tetragonal UAg₂Si₂ (space group I4/mmm, No. 139); PBEsol+SOC; DOS within ~0.2 eV of E_F: 1.420 states/eV per atom; highest spin magnetic moment among all atomic sites: 1.894 Bohr magnetons; magnitude of the largest atomic orbital magnetic moment: 2.387 Bohr magnetons